First-principles data

[hybrid DFT (HSE06)] GaN, Pt-on-Ga substitution (PtGa), charge -1, spin 1, about C3v symmetry, nucleus: Pt with 4 N at 2.09 to 2.18 Å, part of the defect and with the most spin: spin-up minus spin-down electron count in the atom's Voronoi cell = 1.170 electrons, s-orbital spin population in the atom's PAW sphere = 0.005 electrons, Np↑ − Np↓ in the atom's PAW sphere = 0.027 electrons, d contribution to the site's PAW-sphere spin magnetisation = 0.969 electrons
[r²SCAN ΔSCF on r²SCAN+rVV10 geometries] 0.25 ML O(fcc)/Ir(111)-(2×2), Cl atom (bonded to W; Cl-W 2.30 Å) of intact adsorbed WOCl4, areal coverage of 0.98 per square nanometer (remark: not checked against measurements; partly dissociated, with a bond stretched by over 18%; at best metastable, as a reacted form is lower; a bond of the surface opens): Cl 2p3/2 binding energy shift relative to Cl bonded to W in gas-phase WOCl4 (work function of the adsorbate-free surface added) = -2.67 eV, Cl 2p3/2 BE shift, initial-state part (adsorbate-free surface WF added, reference: Cl bonded to W in gas-phase WOCl4) = -0.93 eV, Cl 2p3/2 BE shift due to final-state effects, referenced to Cl bound to W in WOCl4 vapor (WF of the adsorbate-free surface added to the BE) = -1.74 eV